{"formula": "rhombohedral Y3ScO6", "sg": "R3", "case": "biaxial ε_∥ = +1%, (10-10) plane", "xc": "PET-OMAD-S (machine-learned potential)", "strain-induced change in total energy [meV atom⁻¹]": 1.961, "half-trace of the in-plane stress tensor (compression negative) [GPa]": 2.287}
{"formula": "GeSSe", "case": "two-dimensional structure, isotropic in-plane strain of -1.5%", "xc": "LAK", "remark": "doubtful", "strain-induced change in total energy [meV atom⁻¹]": 5.947}
{"formula": "AuTe2I", "sg": "Pmma", "case": "+3% biaxial strain in the (010) plane, other dimensions held", "xc": "PBE+D3(BJ)", "strain-induced change in total energy [meV atom⁻¹]": 12.68, "half-trace of the in-plane stress tensor (compression negative) [GPa]": 2.040}
{"formula": "tetragonal Sr2ZrRuO6", "sg": "I4/m", "case": "+2.4% axial strain in the [001] direction", "xc": "MACE-MPA-0 (machine-learned potential)", "strain-induced change in total energy [meV atom⁻¹]": 5.217, "uniaxial stress (+ tensile, − compressive) [GPa]": 5.081}